First-principles data

Crystal  Symmetry  System  Functional  Calculated largest energy gap near the Fermi level [eV]  Calculated energy gap between occupied and unoccupied states [eV]
SbAlSe₃  P3m1, #156  -  HSEsol  1.288  1.288
Al3PAs2  Imm2  -  r²SCAN+rVV10  1.765  1.765
WMo3Te8  Imm2  neutral Te vacancy (site 4 of 4), 24-atom cell  optB86b-vdW  0.214  0.214
SnGe₂SeTe₂  P3m1, #156  -  DFT (PBEsol)  0.334  0.334
CuAgBr₂  P4̄m2, #115  -  r2SCAN meta-GGA  0.750  0.750
GaAl₄N₅  R3m, #160  -  PBE+D3(BJ)  2.920  2.920
TiSi2O6  C2  -  HSE03  5.546  5.546
GeBiSb₃Te₇  P3m1, #156  -  PBEsol0  1.231  1.231
Mo₂SSe₃  P3m1, #156  -  MS2  0.783  0.783
ZrSnSSe3  P3m1  Cl substituting for S, 1 in 4  DFT-LDA  0.200  0.000
In3GaS6  R3  neutral In interstitial, 30-atom cell  r2SCAN meta-GGA  0.615  0.000
YAl2N3  P-3m1  -  HSE06@PBE  1.840  1.840
In₂GaAl₂N₅  R3m, #160  carbon on the nitrogen site (next to 3 Ga and 1 In), 1/15 substitution  HSEsol  1.763  0.000
CO2  P3121  -  DFT (PBEsol)  6.077  6.077
Li₂TaNbO₆  R3, #146  magnesium on the lithium site (site 1 of 2), 1/8 substitution  DFT (PBE)  3.273  0.000
GeSSe  Cc, #9  -  HSE06 hybrid DFT  3.019  3.019